Computed values

Formula	Symmetry	Theory	Wavelength (dip in reflectance) [nm]	Reflectance (dip in reflectance) [%]
ZnBi	P63/mmc	r2SCAN+rVV10	600	68